PtTaS2Se2 (Cm) | HSE06+D3(BJ) | density of states N(E) averaged over approximately EF ± 0.2 eV 0.414 states/eV per atom
NbZrC2 (P-6m2), pressure: 5 GPa | r²SCAN | a 3.203 Å | unit-cell parameter c 5.327 Å | calculated density 7.303 g/cm³ | mean nearest-neighbor separation 2.259 Å
AlV2 (I4/mmm) | HSE06 | Debye temperature derived from elastic moduli 618.7 K
BaPbAs (P21/m) | AM05 | density of states N(E) averaged over approximately EF ± 0.2 eV 0.631 states/eV per atom
ordered In0.5Ga0.5Al2Bi2P (Cm) | r²SCAN | calculated density 5.751 g/cm³ | mean nearest-neighbor separation 2.554 Å | a 22.49 Å | b lattice parameter 4.309 Å | unit-cell parameter c 7.524 Å | conventional-cell β 109.5 °
Sc4CoRu3C8 (I-42m) | vdW-DF3-opt1 | mean atomic volume 11.1 Å³/atom
VMgF6 (C2/m), +2% biaxial (100) strain at constant perpendicular cell length | MACE-MPA-0+D3(BJ) (machine-learned potential) | strain energy 3.413 meV per atom | half-trace of the in-plane stress tensor (compression negative) 1.836 GPa
Pd5FeCr6 (Immm) | PET-OMat-S (machine-learned potential) | lowest optical phonon frequency at Γ (imaginary shown as negative) 94.63 cm^-1